Calculated properties

Within DD-PBE0 on HSE06 geometries, the Al_Ga–Li_Ga complex in monoclinic Ga2O3 (q = -1, S = 1/2, 4-fold and 6-fold coordinated Ga sites with mean O–Ga distances of 1.84 and 2.00 Å, approximate C1 symmetry) is found to have an integrated spin density summed over all Al sites of 0.00 electrons, an integrated spin density summed over all Ga sites of -0.02 electrons, an integrated spin density summed over all Li sites of 0.00 electrons and an integrated spin density summed over all O sites of 1.02 electrons.
Within DD-PBE0 on HSE06 geometries, the Al_Ge–Ga_Ge complex in rutile GeO2 (charge state -1, total spin 1/2, point group approx. Cs) is found to have an integrated spin density summed over all Al sites of -0.01 electrons, an integrated spin density summed over all Ga sites of -0.01 electrons, an integrated spin density summed over all Ge sites of -0.01 electrons and an integrated spin density summed over all O sites of 1.03 electrons.
Within DD-PBE0 on HSE06 geometries, the Ca_Al–Si_Al complex in 2H-AlN (charge state +1, total spin 1/2, approximate point group C1) is found to have an integrated spin density summed over all Al sites of 0.00 electrons, an integrated spin density summed over all Ca sites of 0.05 electrons, an integrated spin density summed over all N sites of 0.96 electrons and an integrated spin density summed over all Si sites of 0.00 electrons.
A Re_Al center in corundum (Al2O3) (charge state -1, total spin 1/2, approximate point group C1) was studied in HSE06, where its integrated spin density summed over all Al sites equals 0.02 electrons, its integrated spin density summed over all O sites equals 0.20 electrons and its integrated spin density summed over all Re sites equals 0.78 electrons.